First-principles data

Compound & Space group & Case & Theory & Remark & Mean electron effective mass [electron masses] \\
\hline
chalcopyrite LiInS2 & I-42d & - & r2SCAN & - & 0.33 \\
SrAg$_2$SeTe & P3m1 & - & HSE06 & - & 0.15 \\
PbCd3S4 & Pm & +0.75% biaxial strain in the (001) plane & r2SCAN & - & 0.31 \\
Cs$_4$Sr$_2$Cl$_4$IBr$_3$ & Amm2 & - & MGGAC & - & 0.42 \\
K2Li4Ac2BiSb3 & Cm & - & r2SCAN & doubtful & 0.62 \\
MgK$_2$SiTeSe$_3$ & Cm & with the lattice vectors of MgTl$_2$SiTeSe$_3$ & LDA & - & 0.45 \\
HfZr$_3$O$_8$ & R$\bar{3}$m & - & LMBJ & - & 1.30 \\
Cu$_2$CdSiSe$_2$Te$_2$ & C2 & uniaxial [001] strain of -3% & PBEsol & - & 0.06 \\